Calculated properties

- formation of Cu(SiCl$_2$I) from CuI and SiCl$_2$ via gas-phase insertion: ωB97M-V//ωB97X-D3(BJ) (remark: this method missed its lab check on activation energies) ΔH$_{TS}$ (298 K, singlet, step 2 of 2, vs. separated reactants) -91.1 kJ mol⁻¹
- ligand redistribution RhCl3(g) + Ga(CH3)3(g) → Rh(CH3)Cl2(g) + Ga(CH3)2Cl(g): CCSD(T)//ωB97X-D3(BJ) (remark: not checked against measurements; a ground state's spin is unsure; its basis overbinds saddles with such heavy atoms, so the barrier is probably too low) ΔH$_{TS}$ (298 K, singlet, step 2 of 2, vs. separated reactants) -122.0 kJ mol⁻¹
- gas-phase oxidative addition Ru(acac)2(CO) + HI → RuH(acac)2I(CO), acac: acetylacetonate: PBE0-D3(BJ)//ωB97X-D3(BJ) (remark: the same calculation in ωB97M-V missed its lab check on activation energies) ΔH$_{TS}$ (298 K, singlet, step 1 of 2, vs. separated reactants) -23.8 kJ mol⁻¹
- gas-phase protolysis Ru(Me-amd)2(CO)2 + HCl → Ru(Me-amd)Cl(CO)2 + HMe-amd, HMe-amd: N,N'-dimethylacetamidine, Me-amd: N,N'-dimethylacetamidinate: PW6B95-D3(BJ)//ωB97X-D3(BJ) (remark: the same calculation in ωB97M-V missed its lab check on activation energies; DFT didn't confirm the whole path) ΔH$_{TS}$ (298 K, singlet, step 2 of 2, vs. separated reactants) -15.6 kJ mol⁻¹
- the gas-phase protolysis SiHCl(NH2)2 + NH3 → SiH(NH2)3 + HCl: PBE0-D3(BJ)//ωB97X-D3(BJ) (remark: the same calculation in ωB97M-V missed its lab check on activation energies) ΔH$_{TS}$ (298 K, singlet, step 1 of 2, vs. separated reactants) 14.3 kJ mol⁻¹
- formation of WO(HCOO)(OH)Cl$_2$ from WO$_2$Cl$_2$ and HCOOH via gas-phase addition: PW6B95-D3(BJ)//ωB97X-D3(BJ) (remark: not checked against measurements; part of the path wasn't followed, so the barrier may be higher) ΔH$_{TS}$ (298 K, singlet, step 2 of 2, vs. separated reactants) -33.1 kJ mol⁻¹
- the gas-phase oxygen transfer Pt(PF3)3 + N2O → PtO(PF3)3 + N2: r2SCAN-D4//ωB97X-D3(BJ) (remark: the same calculation in ωB97M-V missed its lab check on activation energies; strong spin-orbit coupling is left out; a far lower saddle may exist) enthalpy of the transition state at 298 K relative to the separated reactants for step 2 of 2 on the triplet pathway 200.5 kJ mol⁻¹
- gas-phase reaction Ru(C2H5)Cp(CO)2 + Si(O)(OSiH3)2 → Ru(OSi(OSiH3)2(CH2CH3))Cp(CO)2, second reactant: a molecular model of a silanone, which is an Si=O; surface modeled: silica: ωB97M-V//ωB97X-D3(BJ) (remark: not checked against measurements) ΔH$_{TS}$ (298 K, singlet, step 1 of 2, vs. separated reactants) -10.8 kJ mol⁻¹
- gas-phase reaction Ru(C2H5)Cp(CO)2 + C6H5OH → Ru(OC6H5)Cp(CO)2 + C2H6, second reactant: a molecular model of a phenolic hydroxyl; surface modeled: an oxidised carbon mask, or a resist: ωB97M-V//ωB97X-D3(BJ) (remark: not checked against measurements) ΔH$_{TS}$ (298 K, singlet, step 1 of 2, vs. separated reactants) 133.6 kJ mol⁻¹
- the gas-phase protolysis IrHF5 + H2 → IrH2F4 + HF: CCSD(T)//ωB97X-D3(BJ) (remark: the same calculation in ωB97M-V missed its lab check on activation energies; one step's saddle wasn't found in DFT; a far lower saddle may exist; strong spin-orbit coupling is left out; its basis overbinds saddles with such heavy atoms, so the barrier is probably too low) enthalpy of TS 1 of 2 at 298 K relative to the separated reactants, doublet surface 172.9 kJ mol⁻¹
- the gas-phase ligand exchange MoI4 + BCl3 → MoClI3 + BCl2I: PW6B95-D3(BJ)//ωB97X-D3(BJ) (remark: not checked against measurements) enthalpy of the transition state at 298 K relative to the separated reactants for step 1 of 2 on the triplet pathway 10.9 kJ mol⁻¹
- gas-phase ligand exchange Cu(dmap)2 + SiH2I2 → Cu(dmap)I + SiH2IOCH(CH2N(CH3)2)(CH3), dmap: 1-dimethylamino-2-propoxide: PW6B95-D3(BJ)//ωB97X-D3(BJ) (remark: not checked against measurements; part of the path wasn't followed, so the barrier may be higher) transition-state enthalpy at 298 K (relative to the separated reactants, doublet path) -63.6 kJ/mol